First-principles data

Task: estimate the r2SCAN+rVV10 result for α-quartz SiO2(10-10) with 7.6 vicinal silanols per nm², after adsorbing 4.6 HCl per nm² (1.31 nm^2 surface supercell) (remark: from a provisional projection).
Answer: average H–Cl ICOHP of added H bonded to 1 Cl -7.45 eV and ⟨ICOBI⟩(H–Cl), added H, CN_Cl = 1 0.81